Computed values

[r2SCAN+rVV10] bare Cu(111), reaction C2F3O2* → C2F3O* + O* at a full inhibitor layer of CF3COOH (bound by CF3COOH → C2O2F3* + ½ H2; 6.1 per nm²), 1.48 nm² cell (remark: this method missed its lab check on layers' densities and losses; other bonds change too): activation barrier = 2.30 eV
[rev-vdW-DF2] TS for inward diffusion of S at Rh(111), between the most favorable on-surface site and the most favorable site in the first 2.15 Å below the surface, 1.8 S atoms/nm² (remark: the saddle leads to a state with a displaced host atom): frequency ν of the softer of the two S vibrations perpendicular to the diffusion path, host held fixed = 275 cm-1, frozen-host vibration frequency of the sulfur atom for the harder of its two modes transverse to the path = 485 cm-1
[r2SCAN+rVV10] imidazole adsorbed on α-cristobalite SiO2(101) with 4.9 single silanols per nm², coverage 0.61 per nm², intact: surface distortion energy = 0.32 eV, deformation energy of the adsorbate = 0.03 eV, adsorbate-surface interaction energy relative to the deformed fragments = -1.43 eV, nonlocal dispersion component of E_ads = -0.24 eV
[PBEsol] rhombohedral calcium disilicide (CaSi2) [R-3m], randomly distributed Si vacancies, defect-to-lattice-site ratio 6.1:100, corresponding to 9% of the silicon positions: typical nearest-neighbour Ca–Ca separation = 3.78 angstrom, typical shortest Ca–Si distance for each Ca atom = 2.95 angstrom, typical nearest-neighbour Si–Si separation = 2.37 angstrom
[r2SCAN+rVV10] substrate-free ZrO2 film with a thickness of 8 cation layers, cut parallel to the (011) plane of the polar Pca21 crystal, P ∥ c, 1 H2O(ads) per face, 38 Å² cell (remark: not checked against measurements; it may have no barrier to the lower form; only metastable): separation of cation layers 1 and 2 (layer 1 at the face with positive polarization charge) = 1.459 angstrom, separation of cation layers 2 and 3 (layer 1 at the face with positive polarization charge) = 1.993 angstrom, separation of cation layers 3 and 4 (layer 1 at the face with positive polarization charge) = 1.727 angstrom, separation of cation layers 4 and 5 (layer 1 at the face with positive polarization charge) = 1.895 angstrom, separation of cation layers 5 and 6 (layer 1 at the face with positive polarization charge) = 1.700 angstrom, separation of cation layers 6 and 7 (layer 1 at the face with positive polarization charge) = 1.930 angstrom
[HSE06] InGaZnO4 [P2/m], Al on Zn's site next to a vacancy of Zn, Ga and Zn ordered in rows, charge 0, spin 1/2, about C1 symmetry, nucleus: In with 6 O at 2.10 to 2.28 Å, 4.62 Å from the atom with the most spin (remark: this charge is never the stable one; the isotropic part lacks core polarization): indium-115 isotropic HFC constant = -15.0 MHz, ¹¹⁵In anisotropic HF coupling A_aniso (A∥ = A_iso + 2A_aniso) = 0.42 MHz
[one-shot HSE06 on r2SCAN+rVV10 orbitals and geometries] brookite TiO2(010) (Pbca, free-standing slab, 5 cation layers), clean slab, indexed to a 9.2 × 5.4 × 5.1 Å bulk cell (remark: not checked against measurements; one-shot gaps come out too wide in this compound; the k-mesh can miss a band edge): EA (bulk band edge, mean of both faces) = 3.88 eV
[optB88-vdW//PBE0-D3(BJ)] the gas-phase reaction Hf(CH3O)(MeCp)2(CH3) → Hf(CH3O)(MeCp)2 + CH3 (remark: not checked against measurements): ΔH_298K of reaction = 268.1 kJ mol⁻¹
[HSE06] wurtzite GaN [P63mc], N on Ga's site, net spin 1 μB at charge +1 and 0 μB at charge 0 (remark: such energies were too low in their lab check): Eem^vert (e⁻ capture, initial q = +1) = 0.76 eV, vertical photoionization energy for electron emission from charge state 0 = 2.03 eV, vertical emission energy for radiative hole capture at charge state 0 = 1.18 eV, vertical photoionisation energy for hole release from charge state +1 = 2.46 eV
[PBEsol ΔSCF on r2SCAN+rVV10 geometries] H/4H-SiC(0001) (1 ML, atop Si), F atom (in HF, which has no bond to the surface; bonded to H; donating an H bond to F) of reacted XeF2 (split into Xe (with no bond to the surface), HF (with H from the slab, with no bond to the surface) and F (on Si)), 1.02 nm⁻² coverage (remark: its lab check passed, but had no case like this; other products may be lower): F 1s core-level binding energy (CLBE, from the surface's pre-adsorption vacuum level, aligned to one measured peak) = 691.36 eV
[PBEsol + harmonic transition-state theory on rescaled r2SCAN geometries and vibrations] tetragonal titanium trialuminide (TiAl3) [I4/mmm], diffusion of interstitial Cl, direction of maximum diffusivity, lying in (001), in 1 bar HCl + 1 bar H2, extrapolated from the dilute limit ignoring compound formation (remark: not checked against measurements): log₁₀ of the permeability Φ (atoms m⁻¹ s⁻¹) at 100 °C = -44.5, log₁₀ of the permeability Φ (atoms m⁻¹ s⁻¹) at 400 °C = -17.0, log₁₀ of the permeability Φ (atoms m⁻¹ s⁻¹) at 800 °C = -4.2
[one-shot HSE06 on r2SCAN+rVV10 orbitals and geometries] substrate-free HfO2 film with a thickness of 6 cation layers, cut parallel to the (001) plane of the polar Pca21 crystal, polar direction c, O exchanged for NH at a coverage of 1 per 26 Å² per face, face signs follow the as-cut polarization (remark: not checked against measurements; the film left that phase as it relaxed, and what it became depends on the search; sensitive to the arrangement of H; the k-mesh can miss a band edge): ionization potential E_vac − E_VBM at the positively polarized surface = 6.26 eV, IP on the negative side of the polarization = 6.26 eV, EA (positive polar face) = 1.94 eV, Eea (negatively polarised face) = 1.94 eV, calculated bandgap (counting any surface states) = 4.33 eV
[r2SCAN+rVV10//rev-vdW-DF2] atomic Zn adsorbed on Ir(111) precovered with 15.5 Zn per nm², 1.03 nm² cell (remark: the same calculation in rev-vdW-DF2 missed its lab check on clean surfaces): surface binding energy of the adsorbate, Eb (negative if bound) = -0.77 eV, ΔΔE_ads vs. clean surface (positive = weaker binding) = 1.48 eV
[PBEsol] polar orthorhombic (Pca21) Hf0.5Zr0.5O2 with Gd on 6.25% of the cation sites and compensating vacancies on 1.56% of the O sites, stress-free, one quasi-random Hf15Zr15Gd2O63 cell, uniform polarization reversal with the polar and spacer layers swapping roles (remark: not checked against measurements): barrier height for polarization switching = 46.0 meV per formula unit, energy difference between the reversed and initial states at fixed dopant positions = 18.3 meV per formula unit, half of the polarisation reversal 2P_s along the c-axis = 48.7 μC/cm²
[scalar-relativistic PBE0] isolated system of one neutral beryllium atom and one neutral vanadium atom, lowest-energy state found, separate α and β spatial orbitals (remark: unlike r2SCAN's): 2M_S at R = 1.3 Å = 1
[r2SCAN-D4//ωB97X-D3(BJ)] gas-phase ion-pair formation e⁻ + TeH(NHMe) → Te(NHMe)⁺ + H⁻ + e⁻ (remark: not checked against measurements; a ground state's spin is unsure): thermochemical threshold Eth(0 K) = 9.51 eV
[r2SCAN+rVV10] clean molybdenum (110) surface, full inhibitor layer of hexanethiol (bound by HexSH → C6H13* + S* + ½ H2), 2.6 molecules per nm² in a 1.54 nm² surface cell (remark: the first product reacted further; this form may be reached only by further steps): maximum opening diameter after the weakest-bound molecule is lost = 4.2 angstrom, vdW surface coverage fraction = 0.91, diameter of the largest opening between the molecules = 1.4 angstrom, mean z_top of the molecules above the surface = 6.7 angstrom
[r2SCAN] amorphous InGaZnO_x (In/Ga/Zn molar ratio 2/2/1), O atom (bonded to 2 Ga and 1 Zn; 2.63 Å from the defect) at interstitial H (charge +1; as a hydroxyl; nearest metals Ga at 2.3 Å, Ga at 2.4 Å, Ga at 2.6 Å, Zn at 2.7 Å and In at 2.7 Å) (remark: such values missed their lab check; a learned potential made the glass): ¹⁷O quadrupolar coupling constant C_Q = 4.93 MHz, EFG asymmetry parameter η = 0.65
[rev-vdW-DF2] cyclo[C(CH2CH3)(SiCl3)CHCHCHCH] adsorbed on Ni/Si-terminated NiSi(010) (axes b < a < c) (remark: this method missed its lab check on binding energies): harmonic Gibbs free energy of adsorption at 10 Pa and 200 °C = -0.56 eV, harmonic Gibbs free energy of adsorption at 10 Pa and 300 °C = -0.24 eV, harmonic Gibbs free energy of adsorption at 10 Pa and 400 °C = 0.08 eV
[scalar-relativistic CCSD(T)] an isolated pair of neutral Sn and W atoms, lowest electronic state found, head-on collision, by centre-of-mass energy (remark: not checked against measurements; lacks spin-orbit coupling, which matters here): minimum internuclear distance at a collision energy of 1 eV = 2.049 angstrom, minimum internuclear distance at a collision energy of 3 eV = 1.955 angstrom, minimum internuclear distance at a collision energy of 10 eV = 1.763 angstrom, minimum internuclear distance at a collision energy of 30 eV = 1.530 angstrom, minimum internuclear distance at a collision energy of 100 eV = 1.245 angstrom
[r2SCAN+rVV10 with HSE06 band edges] alpha-stannous oxide [P4/nmm], La substitutional on Sn (La_Sn) (remark: a further charge may be stable; this method missed its lab check): most positive thermodynamically stable charge state = 1 e, lowest stable net charge = 0.00 e
[HSE06] polar orthorhombic (Pca21) HfO2 with Si on 3.12% of the cation sites, stress-free, one quasi-random Hf31SiO64 cell (remark: not checked against measurements): cell parameter a = 5.266 angstrom, b-axis lattice constant = 5.019 angstrom, c = 5.049 angstrom
[B2GP-PLYP-D3(BJ)//ωB97X-D3(BJ)] electron-impact cracking of MoH(CO)4 gas to MoH(CO)3⁺ + CO + 2e⁻ (remark: not checked against measurements): thermochemical threshold Eth(0 K) = 8.87 eV
[r2SCAN+rVV10] t-phase ZrO2 (space group P42/nmc) with 3.12 cation% Ga and 3.12 cation% Nb, fully relaxed Zr30GaNbO64 supercell, one special quasi-random structure: mean Z* of Ga = 3.35 e, mean Z* of Zr = 5.44 e, mean Z* of Nb = 6.21 e, mean Z* of O = -2.70 e
[PBEsol + a wind-force scattering model] cubic elemental silver (Ag) [Fm-3m], exchange of a solute Si atom with a neighboring Ag vacancy, jump vector (0, 0.5, 0.5) in fractional coordinates, jump length 2.9 Å (remark: the same calculation in r2SCAN missed its lab check): electromigration wind-force coefficient K, Z*_wind × ρ, with j parallel to the jump vector (negative = force in the direction of electron flow) = -494 μΩ cm
[DD-PBE0 on r2SCAN geometries] single Sr impurity in carbon-doped silicon oxide (SiCOH) with 25% CH2 bridging, q = +2, EF = Eg/2 above the VBM, average of the lowest-energy sites of all cells (remark: not checked against measurements; the glass is a bond-switching model): solution energy (atomic Sr reference) = -3.35 eV
[transition-state theory with Eckart tunneling on ωB97M-V//ωB97X-D3(BJ)] gas-phase oxidative addition Pt(CH3)2(cod) + NH3 → PtH(CH3)2(NH2)(cod), cod: 1,5-cyclooctadiene (remark: this method missed its lab check on rates; may be far slower at low pressure): base-10 logarithm of the high-pressure-limit probability of reaction per collision at 100 °C = -32.3, base-10 logarithm of the high-pressure-limit probability of reaction per collision at 200 °C = -26.5, base-10 logarithm of the high-pressure-limit probability of reaction per collision at 300 °C = -22.6, base-10 logarithm of the high-pressure-limit probability of reaction per collision at 400 °C = -19.9
[r2SCAN] wurtzite AlN with Gd on 16.7% of the cation sites, (0001) film at -3% biaxial strain, one quasi-random Al40Gd8N48 cell, single domain (remark: the same calculation in r2SCAN+rVV10 missed its lab check): clamped-film piezoelectric coefficient d33,f along the film normal = 2.67 pm/V
[r2SCAN + spin-orbit coupling + Boltzmann transport with a constant mean free path] tetragonal Zr2Sb [I4/mmm], relaxed using the r2SCAN functional (remark: the same calculation in r2SCAN missed its lab check; so anisotropic that a polycrystal's value can lie far from the mean): 295 K Hall concentration (unsigned, from the mean Hall coefficient) = 1.91 ×10²² cm⁻³, 295 K Hall mobility per nm of MFP = 1.87 cm2/V·s
[ωB97M(2)//PBE0-D3(BJ)] gas-phase reaction SeCl(NiPr2) → SeCl + NiPr2 (remark: not checked against measurements): reaction enthalpy for bond cleavage at 298 K = 237.9 kJ mol⁻¹
[PBE0-D3(BJ) on r2SCAN+rVV10 geometries] amorphous Si2N2O, one triplet O2 molecule (remark: not checked against measurements; a learned potential made the glass; the search can miss sites where the gas takes an electron or reacts): median lowest-site insertion energy E_ins (5 cells, free-gas reference, negative = bound) = 0.14 eV
[binary-encounter-Bethe (BEB) theory on Hartree-Fock orbitals with an ωB97M-V threshold] gaseous TaO(OMe)3, name: trimethoxooxotantalum (remark: not checked against measurements; Hartree-Fock's electronic state may differ from DFT's): Maxwellian electron-impact ionization rate coefficient at Te = 2 eV = 1.8e-16 m³/s, Maxwellian electron-impact ionization rate coefficient at Te = 3 eV = 1.9e-15 m³/s, Maxwellian electron-impact ionization rate coefficient at Te = 5 eV = 1.6e-14 m³/s, Maxwellian electron-impact ionization rate coefficient at Te = 10 eV = 9.8e-14 m³/s